With scalar-relativistic r2SCAN, we obtain for a pair of neutral Be and Al atoms in vacuum (unrestricted formalism, lowest electronic state obtained) (remark: spin-contaminated, so the true ground state's may differ) a net unpaired electron count at an internuclear distance of 2 Å of 1 and a net unpaired electron count at an internuclear distance of 2.2 Å of 1.
With scalar-relativistic r2SCAN, we obtain for a pair of neutral Kr and Sb atoms in vacuum (unrestricted formalism, lowest electronic state obtained) a net unpaired electron count at an internuclear distance of 1.3 Å of 1, a net unpaired electron count at an internuclear distance of 1.4 Å of 1, a net unpaired electron count at an internuclear distance of 1.5 Å of 1, a net unpaired electron count at an internuclear distance of 1.6 Å of 1, a net unpaired electron count at an internuclear distance of 1.8 Å of 1 and a net unpaired electron count at an internuclear distance of 2 Å of 1.
With scalar-relativistic LDA, we obtain for an isolated pair of neutral B and Xe atoms (lowest electronic state found, spin-unrestricted) (remark: unlike r2SCAN's) a net unpaired electron count at an internuclear distance of 0.15 Å of 1, a net unpaired electron count at an internuclear distance of 0.35 Å of 1, a net unpaired electron count at an internuclear distance of 1.1 Å of 1, a net unpaired electron count at an internuclear distance of 1.2 Å of 1, a net unpaired electron count at an internuclear distance of 1.3 Å of 1 and a net unpaired electron count at an internuclear distance of 1.4 Å of 1.
With scalar-relativistic Hartree-Fock, we obtain for an isolated pair of neutral Co and As atoms (lowest electronic state found, spin-unrestricted) (remark: unlike r2SCAN's) a net unpaired electron count at an internuclear distance of 2 Å of 2.
Calculations on an isolated pair of neutral Ti and Ge atoms (lowest electronic state found, spin-unrestricted) with scalar-relativistic r2SCAN yield a net unpaired electron count at an internuclear distance of 0.3 Å of 0.00, a net unpaired electron count at an internuclear distance of 0.35 Å of 0.00, a net unpaired electron count at an internuclear distance of 0.4 Å of 0.00, a net unpaired electron count at an internuclear distance of 0.45 Å of 2, a net unpaired electron count at an internuclear distance of 0.5 Å of 2 and a net unpaired electron count at an internuclear distance of 0.6 Å of 2.
With scalar-relativistic LDA, we obtain for a pair of neutral Na and Mo atoms in vacuum (unrestricted formalism, lowest electronic state obtained) (remark: unlike r2SCAN's) a net unpaired electron count at an internuclear distance of 0.25 Å of 1.
With scalar-relativistic Hartree-Fock, we obtain for an isolated pair of neutral S and Ga atoms (lowest electronic state found, spin-unrestricted) (remark: unlike r2SCAN's) a net unpaired electron count at an internuclear distance of 0.3 Å of 3.
With scalar-relativistic r2SCAN, we obtain for a pair of neutral Cd and I atoms in vacuum (unrestricted formalism, lowest electronic state obtained) a net unpaired electron count at an internuclear distance of 2.4 Å of 1 and a net unpaired electron count at an internuclear distance of 2.6 Å of 1.
Calculations on an isolated pair of neutral H and Xe atoms (lowest electronic state found, spin-unrestricted) with scalar-relativistic r2SCAN yield a net unpaired electron count at an internuclear distance of 1.2 Å of 1, a net unpaired electron count at an internuclear distance of 1.3 Å of 1, a net unpaired electron count at an internuclear distance of 1.4 Å of 1, a net unpaired electron count at an internuclear distance of 1.5 Å of 1, a net unpaired electron count at an internuclear distance of 1.6 Å of 1 and a net unpaired electron count at an internuclear distance of 1.8 Å of 1.
With scalar-relativistic LDA, we obtain for a pair of neutral N and Mo atoms in vacuum (unrestricted formalism, lowest electronic state obtained) (remark: unlike r2SCAN's) a net unpaired electron count at an internuclear distance of 0.9 Å of 1.
Calculations on a pair of neutral Y and In atoms in vacuum (unrestricted formalism, lowest electronic state obtained) with scalar-relativistic Hartree-Fock (remark: unlike r2SCAN's) yield a net unpaired electron count at an internuclear distance of 0.4 Å of 4, a net unpaired electron count at an internuclear distance of 0.45 Å of 4, a net unpaired electron count at an internuclear distance of 0.5 Å of 6, a net unpaired electron count at an internuclear distance of 1 Å of 4, a net unpaired electron count at an internuclear distance of 1.1 Å of 4 and a net unpaired electron count at an internuclear distance of 1.2 Å of 4.
Calculations on a pair of neutral V and Xe atoms in vacuum (unrestricted formalism, lowest electronic state obtained) with scalar-relativistic LDA (remark: unlike r2SCAN's) yield a net unpaired electron count at an internuclear distance of 0.7 Å of 1.